{"formula": "rhombohedral Fe2CoMn", "sg": "R3m, no. 160", "xc": "PET-OMat-S (machine-learned potential)", "C44 [GPa]": 94.20}
{"formula": "orthorhombic SrFePt", "sg": "Imma, no. 74", "case": "-1.2% uniaxial strain along [100]", "xc": "PET-OMat-S (machine-learned potential)", "energy difference ΔE with respect to the unstrained lattice [meV per atom]": 0.914, "uniaxial stress (tension positive) [GPa]": -1.274}